Calculated properties

[PBEsol+DMFT] Heusler AlCu2Ti, point defect Ru_Ti, 1 in every 8 substituted: largest screened d-shell local moment in the paramagnetic phase = 0.291 Bohr magnetons, largest instantaneous d-shell magnetic moment = 1.666 Bohr magnetons
[PBEsol+DMFT] Hf-Co-Cu compound Hf3Co2Cu (space group P4/mmm): largest screened d-shell local moment in the paramagnetic phase = 0.364 Bohr magnetons, largest instantaneous d-shell magnetic moment = 1.470 Bohr magnetons
[PBEsol+DMFT] Mn-Fe-Co compound Mn2Fe3Co (space group P3m1), point defect Zn_Co, 1 in every 6 substituted: largest screened d-shell local moment in the paramagnetic phase = 2.518 Bohr magnetons, largest instantaneous d-shell magnetic moment = 2.998 Bohr magnetons
[PBEsol+DMFT] Fe4Al3Si (space group P4/mmm), (110) surface, 7.9 Å film: largest screened d-shell local moment in the paramagnetic phase = 1.513 Bohr magnetons, largest instantaneous d-shell magnetic moment = 2.093 Bohr magnetons, quasiparticle mass renormalization = 2.515